MgMn2O4 (Cmcm)
functional: HSE06
largest spin moment on one atom: 3.797 μB